At the r2SCAN level, TlSe-type InGaTe2 in I4/mcm (remark: without LO-TO splitting) shows a highest zone-center phonon frequency of 226 cm⁻¹.
According to PBEsol, GaLiSSe in I212121 (-2% (010) biaxial strain) (remark: without LO-TO splitting) has a highest zone-center phonon frequency of 389 cm⁻¹.
According to r2SCAN, indium gallium aluminum nitride (InGaAl2N4) in I-42m (+1.2% (001) biaxial strain) has a calculated band gap of 2.36 eV.
According to PET-OMat-S (machine-learned potential), La3S2Te in P-3m1 has a formation energy of -1.96 eV per atom.